DFT results

Task: estimate the rVV10 result for δ-Sb2Te.
Answer: density of electronic states g(E) within roughly 0.4 eV on either side of the Fermi level 0.168 states/eV per atom

Task: estimate the vdW-DF-C09 result for a neutral Fe-site vacancy in orthorhombic Sc5Fe2Cu (Fmmm) (simulation box of 32 atoms).
Answer: density of electronic states g(E) within roughly 0.4 eV on either side of the Fermi level 1.110 states/eV per atom